Computed values

hexagonal SZn [P63mc], (0001)-plane biaxial strain: +2% | Stillinger-Weber (force field) | energy relative to the unstrained cell: 4.453 meV/atom | mean in-plane stress, positive in tension: 1.795 GPa
orthorhombic CrF7Na2Zn [Imma] | PBE+U | formation energy: -2.95 eV per atom
hexagonal NbS2Se2Ta [P-6m2], in the TaReS2Se2 lattice | r2SCAN meta-GGA | density of states within about 0.2 eV of the Fermi level: 0.818 states/eV per atom
tetragonal Co3Fe13 [P4/mmm], +3% biaxial strain parallel to (001), zero out-of-plane strain | SevenNet-0 (machine-learned potential) | energy relative to the unstrained cell: 31.83 meV/atom | mean in-plane stress, positive in tension: 13.93 GPa